Calculated properties

C2 Cl1 F1 La2 N4 (Pm); DFT (r2SCAN); ΔE_f: -1.66 eV per atom
SrAlInSnO6 (R3); SOGGA (remark: doubtful: it includes the strain energy of another functional's geometry); ΔE_f: -2.26 eV per atom
Cs2AuCl (P4/mmm); WC; ΔE_f: -1.10 eV per atom
MgLaPd2 (P4/mmm); hybrid DFT (HSE06) (remark: doubtful: it includes the strain energy of another functional's geometry); ΔE_f: -0.82 eV per atom
VWPd2 (Cmmm); hybrid DFT (HSE06); ΔE_f: -0.07 eV per atom
AgCuAl2 intermetallic (Cm); SevenNet-0 (machine-learned potential); ΔE_f: -0.12 eV per atom
Hf1 Mo4 Se9 Te1 (P3m1); DFT (LDA); ΔE_f: -0.55 eV per atom
SrLaAuGa intermetallic (F-43m); PET-OMat-S (machine-learned potential); ΔE_f: -0.61 eV per atom
As6 In7 P1 (R3m); SCAN+rVV10 (remark: doubtful: it includes the strain energy of another functional's geometry); ΔE_f: -0.30 eV per atom
ordered Zn0.5Hg0.5Se (Cm); hybrid DFT (HSE06); ΔE_f: -0.58 eV per atom
MgCdZn2S4 (magnesium cadmium zinc sulfide) (R3m); DFT (LDA); ΔE_f: -1.05 eV per atom
Pb2MgSnS4 (lead magnesium tin sulfide) (Pmm2); SCAN+rVV10 (remark: doubtful: it includes the strain energy of another functional's geometry); ΔE_f: -0.79 eV per atom
Co2AlRu3Cu2 intermetallic (I4mm); DFT (LDA) (remark: doubtful: it includes the strain energy of another functional's geometry); ΔE_f: 0.06 eV per atom
fergusonite LaNbO4 (C2/c); DFT (PBEsol); ΔE_f: -3.21 eV per atom
Au3Al intermetallic (P4/mmm); hybrid DFT (HSE06); ΔE_f: -0.19 eV per atom
MgSc2In (Fm-3m); BLYP; ΔE_f: -0.26 eV per atom
NiAu4In intermetallic (P4/mmm); r2SCAN+rVV10; ΔE_f: 0.00 eV per atom
IrRuGe (P-62m); DFT (PBEsol); ΔE_f: 0.02 eV per atom
CaF2 (calcium fluoride) (Pnma); r2SCAN+D3(BJ) (remark: doubtful: it includes the strain energy of another functional's geometry); ΔE_f: -4.27 eV per atom; vs lab value: CaF2 (fluorite, Fm-3m): formation enthalpy = -1219.6 kJ/mol (298.15 K)
CsInBr3 (cesium indium bromide) (Imm2); SG4 (remark: doubtful: it includes the strain energy of another functional's geometry); ΔE_f: -1.26 eV per atom
ordered Ge0.5Si0.5O2 (I-4); RPA@r2SCAN; ΔE_f: -2.42 eV per atom
SrRuIrSe6 (strontium ruthenium iridium selenide) (P312); SevenNet-l3i5 (machine-learned potential); ΔE_f: -0.51 eV per atom
ordered Sn0.5Si0.5P (I-42d); vdW-DF; ΔE_f: 0.03 eV per atom
Pb4CdS5 (R-3m); hybrid DFT (HSE06); ΔE_f: -0.57 eV per atom